DFT results

| formula | symmetry | case | method | remark | result |
|---|---|---|---|---|---|
| Ca6SnSiO2 | Fm-3m, no. 225 | - | GGA-PBEsol | - | volume 21 Å³ per atom |
| CsNa2TaSe4 | I-42m, no. 121 | - | GGA-PBEsol | - | elastic Debye temperature 128.8 K |
| BaFe2Al9 | P6/mmm, no. 191 | - | LAK | - | density of states within about 0.4 eV of the Fermi level 0.569 states/eV per atom |
| Sn6S2SeTe3 | C2/m | (010) surface, 19.3 Å film | LAK | doubtful: it includes the strain energy of another functional's geometry | surface energy 0.0 J/m² |
| Hf2Zr2N3 | P-1 | - | r²SCAN | - | density of states within about 0.4 eV of the Fermi level 0.360 states/eV per atom |
| tetrapotassium decachloro-μ-oxodiruthenate | I4/mmm, no. 139 | - | RS-DDH | - | computed widest gap near the Fermi level 2.654 eV; computed gap between filled and empty levels 2.654 eV |
| Sr2Au4AgGa3 | C222 | - | r²SCAN | - | density of states within about 0.4 eV of the Fermi level 0.400 states/eV per atom |
| Ag3Al | C2/c | neutral Al-on-Ag antisite (next to 9 Ag and 3 Al), 32-atom cell | HSE | - | density of states within about 0.4 eV of the Fermi level 0.229 states/eV per atom |
| ZrVRh6 | P4/mmm | neutral Zr vacancy, 32-atom cell, from the pure elements | GGA-PBEsol | - | formation energy 5.5 eV |
| Ni3CuAl2 | P4/mmm, no. 123 | - | r²SCAN | - | density of states within about 0.2 eV of the Fermi level 0.494 states/eV per atom |
| In3Se4 | R-3m, no. 166 | Mn_In (3-fold site), substitution level 1/12 | LDA | - | density of states within about 0.4 eV of the Fermi level 0.171 states/eV per atom; spin polarisation near the Fermi level 6.71 %; net spin moment of the cell 4.917 μB; largest spin moment on one atom 4.567 μB |
| TiMnRuAl | F-43m, no. 216 | Zn_Mn, substitution level 1/8 | r²SCAN | doubtful | substitution energy -0.1 eV |
| FeNi5Ga2 | I4/mmm | (100) surface, 9.2 Å film | GGA-PBEsol | doubtful | spin polarisation near the Fermi level -31.84 % |
| manganese distannide | I4/mcm, no. 140 | Ta_Mn, substitution level 1/8 | PBEsol+DMFT | - | largest lasting moment of a d shell in the paramagnet 2.995 μB; largest instantaneous moment of a d shell 3.275 μB |
| Nb3Te4 | P63/m, no. 176 | - | r²SCAN+D3(BJ) | - | density of states within about 0.4 eV of the Fermi level 0.412 states/eV per atom |
| TiMo3S5Se3 | Cm, no. 8 | Sb_Se (site 2 of 3), substitution level 1/6 | rVV10 | - | substitution energy 1.8 eV |
| V8Sn | - | film with its surfaces parallel to the (101) planes, around 12 Å thick, {310} surface in the parent cubic setting | HSE | doubtful: this k-mesh is coarse for a metal | work function 3.6 eV |
| ThFe2Ge2(101) slab | I4/mmm, no. 139 | 7.5 Å slab | rVV10 | doubtful: the cells may differ in a second way, such as a distortion that only some of them made, so their differences needn't come from the stated change | work function 4.6 eV |
| RhPt8Al2(001) slab | C2/m, no. 12 | 11.8 Å slab | HSEsol | - | work function 4.9 eV |
| Na2BaSiSe4(100) slab | I-42m, no. 121 | 11.1 Å slab | AM05 | - | electron affinity 2.9 eV |
| Sr2CaTaO6 | P21/c, no. 14 | Y_Ca, substitution level 1/4 | GGA-PBEsol | - | density of states within about 0.4 eV of the Fermi level 0.922 states/eV per atom |
| Rb2AgBr3 | Pnma, no. 62 | Hg_Ag, substitution level 1/8 | HSE | doubtful: it includes the strain energy of another functional's geometry | substitution energy 1.2 eV |
| Hf2Sn2S3Se5 | P3m1, no. 156 | Bi_Se (site 3 of 5), substitution level 1/15 | r²SCAN+D3(BJ) | - | lattice constant a 3.732 Å; lattice constant c 24.68 Å; mean distance from the doped site to its 3 nearest neighbours 3.021 Å; change in volume per atom 0.720 % |
| Sc4PdIn3(110) slab | P4/mmm, no. 123 | 11.6 Å slab | HSE | - | work function 3.8 eV |
| KSrNb2O6 | Cmmm, no. 65 | C_O (site 1 of 2), substitution level 1/18 | HSE | - | substitution energy 5.9 eV |
| In3GaS4Te2 | Cm, no. 8 | Cl_S (site 4 of 4), substitution level 1/12 | HSE | - | density of states within about 0.4 eV of the Fermi level 0.083 states/eV per atom |
| Zr2TiMoC4 | R3m, no. 160 | C_i^0, cell size N_atoms = 32 | LDA | - | density of states within about 0.4 eV of the Fermi level 0.264 states/eV per atom |
| W2Mo5(101) slab | I4/mmm, no. 139 | 9.3 Å slab | GGA-PBEsol | - | surface energy 3.7 J/m² |
| La4PoTe3 | Pm-3m, no. 221 | - | PET-MAD-S 1.6 (machine-learned potential) | - | formation energy -1.7 eV per atom |
| CoPt2Al4(10-11) slab | R-3m, no. 166 | 10.7 Å slab | PET-OMat-S (machine-learned potential) | - | surface energy 1.7 J/m² |
| RbMgBi | P4/nmm, no. 129 | Te_Bi, substitution level 1/8 | AM05 | - | substitution energy -0.4 eV |
| α-Sn | Fd-3m | (311) surface, 5.9 Å film, hydrogen-capped | SCAN+rVV10 | - | ionization energy 5.1 eV |